Simulation summary

Compound & System & Theory & Remark & Result \\
\hline
amorphous In-Ga-O with In:Ga = 1:1 & Ga atom (bonded to 4 O at 1.86 to 1.90 Å), quenched structure 8, no defects & r²SCAN & such values missed their lab check; a learned potential made the glass & NQCC C_Q for Ga-71 -12.8 MHz; η (EFG) 0.70 \\
amorphous Ga-Zn-O with Ga:Zn = 1:1 & Ga atom (bonded to 4 O; 3.78 Å from the defect) at an O vacancy holding two H (charge 0; as two H on metals; the missing O was bonded to 2 Ga and 1 Zn; nearest metals Ga at 1.8 Å, Ga at 2.1 Å, Zn at 2.1 Å, Ga at 3.5 Å and Zn at 3.7 Å) & r²SCAN & such values missed their lab check; a learned potential made the glass & NQCC C_Q for Ga-71 -20.6 MHz; η (EFG) 0.72 \\
amorphous 1:3:6 indium-gallium-zinc oxide & Ga atom (bonded to 5 O; to 4 O without the defect; 2.96 Å from the defect) at interstitial H (charge -1; as a hydroxyl; nearest metals Zn at 2.4 Å, Zn at 2.4 Å, Ga at 2.6 Å, In at 2.7 Å and Ga at 3.0 Å) & LAK on r2SCAN geometries & such values missed their lab check; a learned potential made the glass; metals trap two of the electrons, and in HSE06 such forms are almost never as stable as charge +1; includes a lasting rearrangement of the glass & NQCC C_Q for Ga-71 -20.9 MHz \\
amorphous 3:1:1 indium-gallium-zinc oxide & Ga atom (bonded to 4 O; to 6 O without the defect; 2.65 Å from the defect) at interstitial H (charge -1; as a hydroxyl; nearest metals Ga at 2.5 Å, In at 2.6 Å, In at 2.6 Å, Ga at 2.6 Å and In at 3.1 Å) & LAK on r2SCAN geometries & such values missed their lab check; a learned potential made the glass; metals trap two of the electrons, and in HSE06 such forms are almost never as stable as charge +1 & NQCC C_Q for Ga-71 -8.5 MHz \\
amorphous Ga-Zn-O with Ga:Zn = 2:1 & Ga atom (bonded to 4 O; 3.94 Å from the defect) at interstitial H (charge -1; as a hydroxyl; nearest metals Ga at 2.5 Å, Zn at 2.5 Å, Zn at 2.5 Å, Zn at 2.6 Å and Ga at 2.7 Å) & r²SCAN & such values missed their lab check; a learned potential made the glass; metals trap two of the electrons; includes a lasting rearrangement of the glass & NQCC C_Q for Ga-71 -22.4 MHz; η (EFG) 0.47 \\
amorphous 3:2:1 indium-gallium-zinc oxide & Ga atom (bonded to 4 O; 3.40 Å from the defect) at an O vacancy holding two H (charge +2; as one H on metal and a hydroxyl; the missing O was bonded to 2 In and 1 Ga; nearest metals In at 2.0 Å, In at 2.1 Å, Ga at 2.8 Å, Ga at 3.0 Å and Ga at 3.4 Å) & LAK on r2SCAN geometries & such values missed their lab check; a learned potential made the glass & NQCC C_Q for Ga-71 20.0 MHz \\
amorphous Ga-Zn-O with Ga:Zn = 5:1 & Ga atom (bonded to 4 O; 3.74 Å from the defect) at an O vacancy holding two H (charge 0; as two H on metals; the missing O was bonded to 3 Ga; nearest metals Ga at 1.9 Å, Ga at 2.1 Å, Ga at 2.6 Å, Ga at 3.0 Å and Ga at 3.4 Å) & LAK on r2SCAN geometries & such values missed their lab check; a learned potential made the glass & NQCC C_Q for Ga-71 -23.0 MHz \\
amorphous In-Ga-O with In:Ga = 1:5 & Ga atom (bonded to 3 O and 1 H; to 4 O without the defect; 1.79 Å from the defect) at an O vacancy holding two H (charge +2; as one H on metal and a hydroxyl; the missing O was bonded to 1 In and 2 Ga; nearest metals Ga at 1.8 Å, Ga at 1.9 Å, In at 2.5 Å, Ga at 3.2 Å and Ga at 3.6 Å) & HSE06 on r2SCAN geometries & such values missed their lab check; a learned potential made the glass & NQCC C_Q for Ga-71 45.9 MHz \\
amorphous In-Ga-Zn oxide (In:Ga:Zn = 1:4:1) & Ga atom (bonded to 4 O; 3.76 Å from the defect) at an O vacancy holding one H (charge +1; as H on metal; the missing O was bonded to 2 Ga and 1 Zn; nearest metals Ga at 1.7 Å, Ga at 2.2 Å, Zn at 2.7 Å, Ga at 2.9 Å and Ga at 3.5 Å) & LAK on r2SCAN geometries & such values missed their lab check; a learned potential made the glass; the sign means little, as η is near 1 & NQCC C_Q for Ga-71 19.1 MHz \\
amorphous Ga2O3 & Ga atom (bonded to 5 O; 2.37 Å from the defect) at interstitial H (charge -1; as a hydroxyl; nearest metals Ga at 2.4 Å, Ga at 2.5 Å, Ga at 2.7 Å, Ga at 3.3 Å and Ga at 3.3 Å) & HSE06 on r2SCAN geometries & such values missed their lab check; a learned potential made the glass; metals trap two of the electrons; includes a lasting rearrangement of the glass & NQCC C_Q for Ga-71 29.4 MHz \\
a-InGaZnO$_4$ (cooling rate 3 K/ps) & Ga atom (bonded to 4 O; 3.81 Å from the defect) at an O vacancy holding one H (charge -1; as H on metal; the missing O was bonded to 1 In, 1 Ga and 1 Zn; nearest metals Ga at 1.6 Å, In at 1.9 Å, Zn at 1.9 Å, Ga at 3.2 Å and In at 3.5 Å) & LAK on r2SCAN geometries & such values missed their lab check; a learned potential made the glass; metals trap two of the electrons, and in HSE06 such forms are almost never as stable as charge +1; includes a lasting rearrangement of the glass & NQCC C_Q for Ga-71 -9.9 MHz \\
amorphous Ga-Zn-O with Ga:Zn = 1:2 & Ga atom (bonded to 5 O; 3.47 Å from the defect) at an O vacancy holding one H (charge +1; as H on metal; the missing O was bonded to 4 Zn; nearest metals Zn at 1.7 Å, Zn at 1.9 Å, Zn at 2.1 Å, Zn at 2.4 Å and Zn at 3.4 Å) & r²SCAN & such values missed their lab check; a learned potential made the glass & NQCC C_Q for Ga-71 21.0 MHz; η (EFG) 0.48 \\
amorphous In-Ga-O with In:Ga = 2:1 & Ga atom (bonded to 5 O; 3.96 Å from the defect) (the lower in coupling of 2 such) at an O vacancy (charge +2; the missing O was bonded to 4 In; nearest metals In at 2.2 Å, In at 2.4 Å, In at 2.6 Å, In at 2.7 Å and In at 3.5 Å) & LAK on r2SCAN geometries & such values missed their lab check; a learned potential made the glass & NQCC C_Q for Ga-71 -28.1 MHz \\
amorphous 1:3:2 indium-gallium-zinc oxide & Ga atom (bonded to 4 O; 2.66 Å from the defect) at interstitial H (charge -1; as H on metal; nearest metals Ga at 1.6 Å, Zn at 2.3 Å, Zn at 2.4 Å, Ga at 2.7 Å and Zn at 3.1 Å) & r²SCAN & such values missed their lab check; a learned potential made the glass; usually not the lowest form at this charge & NQCC C_Q for Ga-71 17.9 MHz; η (EFG) 0.46 \\
amorphous 2:3:1 indium-gallium-zinc oxide & Ga atom (bonded to 4 O; 3.39 Å from the defect) at interstitial H (charge -1; as H on metal; nearest metals Zn at 1.6 Å, Zn at 1.8 Å, In at 2.6 Å, Ga at 3.1 Å and Ga at 3.4 Å) & r²SCAN & such values missed their lab check; a learned potential made the glass; usually not the lowest form at this charge; includes a lasting rearrangement of the glass & NQCC C_Q for Ga-71 15.4 MHz; η (EFG) 0.28 \\
amorphous In-Ga oxide (In:Ga = 1:2) & Ga atom (bonded to 5 O; 3.12 Å from the defect) at interstitial H (charge -1; as a hydroxyl; nearest metals Ga at 2.5 Å, In at 2.7 Å, Ga at 3.1 Å, In at 3.2 Å and Ga at 3.2 Å) & r²SCAN & such values missed their lab check; a learned potential made the glass; the structure isn't a minimum in HSE06; metals trap two of the electrons, and in HSE06 such forms are almost never as stable as charge +1; includes a lasting rearrangement of the glass & NQCC C_Q for Ga-71 14.0 MHz; η (EFG) 0.13 \\